[r²SCAN] HfO2 in Pca21, As on Hf's site: nearest-neighbour As–O distance, charge state +1 = 1.81 Å, off-center distance of the As dopant, charge state +1 = 0.28 Å, nearest-neighbour As–O distance, charge state -1 = 1.83 Å, off-center distance of the As dopant, charge state -1 = 0.38 Å
[HSE06 (relaxed in HSE06)] O interstitial in amorphous InGaZnO4, site relaxing to an O–O peroxide dimer in the 0 charge state, with two Zn neighbors at 1.95 and 2.06 Å on one end, Ga at 1.90 Å and In at 2.32 Å on the other (remark: a learned potential made the glass; not checked against measurements, and a related check on crystals missed; one site in one model): effective correlation energy U = -1.61 eV
[ωB97X-D3(BJ)] gaseous Ni(dmap)2⁺, doublet, cation of: bis(1-dimethylamino-2-propoxo)nickel: ZPE correction = 9.598 eV
[HSE06-D3(BJ)//r²SCAN+rVV10] chlorine-covered silicon (110) surface, reaction Si2H6(g) + Cl* → SiH3* + SiH3Cl(g) (exchange with a surface group; the two bonds swap partners) at a surface Si atom, periodic surface cell, 1.25 nm² (remark: not checked against measurements; includes the strain of a crowded layer): E_ads of the unreacted molecule (negative = bound) = -0.30 eV, reaction energy from separated reactants to separated products = -0.25 eV
[ωB97M-V//ωB97X-D3(BJ)] gaseous Hf(NMe2)2(OiPr), name: bis(dimethylamido)(isopropoxo)hafnium: Hf 5d character of the orbital vacated on vertical ionization = 58 %, Hf 6s character of the orbital vacated on vertical ionization = 36 %, r_rms (ionized orbital, vertical ionization) = 1.8 Å
[r²SCAN on PBEsol geometries] NiSi2 (nickel disilicide) in Fm-3m, randomly distributed C interstitials, N_defects/N_sites = 5.8/100 (remark: many defects may have changed form on relaxing; not fully relaxed): N(EF) = 0.24 states/(eV atom)
[PBEsol] vacancy left by removing one Si atom from the Ru/Si-terminated (110) surface of CsCl-type RuSi, surface reconstruction not considered (remark: the same calculation in r2SCAN missed its lab check on pure metals' adatoms): Em∥, migration barrier in the [001] direction = 0.78 eV, diffusion activation energy Q = E_f + Em along [001], stoichiometric crystal at 300 °C = 3.29 eV, migration energy barrier transverse to [001] = 1.95 eV, effective diffusion barrier across [001], formation energy plus migration barrier, stoichiometric crystal at 300 °C = 4.46 eV
[LAK on r²SCAN geometries] amorphous In-Zn oxide (In:Zn = 1:1), O atom (bonded to 4 Zn at 1.89 to 1.98 Å), defect-free, quenched sample 1 (remark: such values missed their lab check; a learned potential made the glass): electric quadrupole coupling constant C_Q of the O-17 nucleus = 1.94 MHz
[r²SCAN+rVV10] clean GaN(0001)-2×2 with Ga adatoms, band of the antisymmetric stretch of H bonded to two Ga (mixed with the symmetric stretch of H bonded to two Ga; one mode per cell) at the reacting site after the step H2(g) → H* + H* (at an adatom and the nearest rest atom (bare Ga and bare Ga)), 1.0 nm² cell (remark: the product may have lower forms): weight of the assigned motion in the band = 51 %
[PW6B95-D3(BJ)//ωB97X-D3(BJ)] gas-phase protolysis Al(CH3CH(CH3)O)(CH3)2 + HCOOH → Al(CH3CH(CH3)O)(HCOO)(CH3) + CH4: ΔHr(T = 298 K) = -206.9 kJ/mol
[LAK on r²SCAN geometries] amorphous In-Ga oxide (In:Ga = 1:1), O atom (bonded to 2 In and 1 Ga; 2.23 Å from the defect) at interstitial H (charge +1; as a hydroxyl; nearest metals Ga at 2.5 Å, Ga at 2.6 Å, In at 2.7 Å, In at 3.0 Å and In at 3.0 Å) (remark: such values missed their lab check; a learned potential made the glass): electric quadrupole coupling constant C_Q of the O-17 nucleus = 5.01 MHz
[HSE06] tetragonal zirconia, zirconium-site gallium, Δμi = 0 for all elements, relative to the elemental phases (remark: a hybrid suits this metal reservoir poorly; not checked against measurements): defect formation energy with EF halfway between the VBM and CBM = 5.81 eV, equilibrium charge state for a mid-gap Fermi level = -1 e, formation energy in the +1 charge state with the Fermi level at the valence band maximum = 5.70 eV, formation energy in the -1 charge state with the Fermi level at the valence band maximum = 8.68 eV, formation energy in the -3 charge state with the Fermi level at the valence band maximum = 19.47 eV
[HSE06 on r²SCAN geometries] ordered Si0.5Ge0.5 in F-43m, Si PKA, 10.9 eV transferred to an atom coordinated to 4 Ge, single event, 144 atoms per cell, 0 K, initial momentum along [0.34 0.92 -1], 49° off the direction to a bonded atom, Si lying 3.8 Å downrange at a lateral offset of 1.0 Å (remark: not checked against measurements): stored energy E_stored of the displacement damage after structural relaxation = 7.22 eV
[RPBE//r²SCAN+rVV10] Mo(110)-(2×1)-O surface (0.5 ML, threefold hollow sites), reaction N2H4 → NHNH2* + H* (dissociative adsorption), periodic surface cell, 1.12 nm² (remark: r2SCAN+rVV10 missed its lab check on barriers): activation energy from the adsorbed state = 0.64 eV, apparent activation energy (TS relative to the separated reactants) = 0.07 eV, reverse barrier = 0.63 eV
[a collision-limit estimate on CCSD(T)//PBE0-D3(BJ) with Lindemann falloff] the gas-phase reaction SiF2 → SiF + F (remark: not checked against measurements): common logarithm of an upper bound to k in s⁻¹ at 300 °C, N2 bath gas at 100 Pa = -48.0
[r²SCAN] alpha-quartz silica, silicon-site phosphorus, most stable geometry for each charge state (remark: not checked against measurements): E(1+/1-) - E_VBM = 5.04 eV, ∂(ε(+1/-1) − E_VBM)/∂P = 59 meV/GPa, pressure coefficient of EC − ε(+1/-1) = 34 meV/GPa